First-principles data

formula & system & theory & enthalpy of mixing from the two-dimensional end members W$_{2}$MoS$_{4}$Se$_{2}$ and W$_{2}$MoTe$_{4}$Se$_{2}$ of the same structure type [meV/atom] \\
\hline
W$_{2}$MoTeS$_{3}$Se$_{2}$ & sheet & r2SCAN & 5.599 \\